Calculations on orthorhombic BiSr<sub>2</sub>GeS<sub>5</sub>(010) surface [#36] (terminated by S over S) with r2SCAN+rVV10 yield an out-of-plane displacement of outer sulfur atoms (positive away from the slab centre) of -0.13 Å. With r²SCAN, we obtain for the (110) surface of GeSiS4 [I-4] (ending in Ge over S and, on the other side, ending in S over SiS2) a mean surface energy γ of 0.60 J m⁻², a position of filled surface states above the valence band edge of 1.08 eV, a depth of empty surface states below the conduction band minimum of 0.35 eV and a mean direction-averaged surface stress (tensile positive) of 0.1 N/m. Calculations on the (211) surface of Sc2Co [I4/mcm] (ending in Co over Sc) with r²SCAN yield a tensile surface stress τ averaged over in-plane directions of 0.5 N/m. Calculations on orthorhombic AuK<sub>2</sub>Sb(310) surface [#63] (terminated by Sb over 2 K, from the bulk band edges) with r2SCAN+rVV10 yield an electron affinity (EA) of 1.8 eV.